First-principles data

BiGaSeO₆ (No. 149) was studied in RPA@r2SCAN, where its enthalpy of formation equals -1.28 eV per atom.